Task: estimate the hybrid DFT (HSE06) result for antimony on the tin site in full-Heusler TiNi<sub>2</sub>Sn (site fraction 1/8).
Answer: ΔE<sub>sub</sub> -0.1 eV

Task: estimate the DFT-PBEsol result for Mo substituting for Co in L10 CoPt [P4/mmm] (1 in 16).
Answer: ΔE<sub>sub</sub> -0.5 eV